Computed values

Compound & Space group & System & Method & Quadrupole coupling eQVzz/h of ¹¹⁵In [MHz] & Field-gradient asymmetry η & Net spin on the atom (in its Voronoi cell) [electrons] & Net s spin on the atom (in its PAW sphere) [electrons] & Net d spin on the atom (in its PAW sphere) [electrons] \\
\hline
bixbyite In2O3 & Ia-3 & Hg on In's site, charge 0, spin 1/2, on the In site with 6 O at a mean 2.19 Å, about C2 symmetry, nucleus: In with 6 O at 2.13 to 2.23 Å, 2.21 Å from the atom with the most spin, mean of 2 alike & HSE06 hybrid DFT & 119 & 0.71 & -0.001 & -0.002 & 0.001 \\